rev-vdW-DF2 run on InBN2 [P-6m2, hexagonal] finished: volume per atom = 15.2 Å³ per atom
r2SCAN+rVV10 run on VO2(R) finished: DOS within ~0.2 eV of EF = 0.439 states/eV per atom, spin polarization P close to the Fermi level = 100 %, maximum local spin moment = 1.114 μB